Calculated properties

Crystal; Symmetry; Functional; Result
tetragonal Rb₃AuI₂; I4/mmm; PET-OMat-S (machine-learned potential); "shear modulus (Hill average) 4.61 GPa; Young's modulus (Hill average) 11.69 GPa; elastic constant C11 14.41 GPa; elastic constant C12 8.62 GPa; elastic constant C13 2.31 GPa; elastic constant C33 19.84 GPa"
orthorhombic HgPbSe₂; Pmc2₁; GGA-PBEsol; hole mass (harmonic mean over directions) 0.531 m_e
trigonal In₂AgSn₂; P3m1; r²SCAN; formation energy 0.08 eV per atom
rhombohedral Na₃VS₃Se; R3m; MACE-MPA-0 (machine-learned potential); "shear modulus (Hill average) 3.58 GPa; Young's modulus (Hill average) 9.52 GPa; elastic constant C11 13.55 GPa; elastic constant C12 5.97 GPa; elastic constant C13 8.10 GPa; elastic constant C33 12.23 GPa"